First-principles data

With r2SCAN meta-GGA, we obtain for Al8 Fe1 Os2 Ru1 (Pm) an average distance between Ru and its 10 nearest neighbours of 2.635 angstrom and an average distance between Fe and its 10 nearest neighbours of 2.599 angstrom.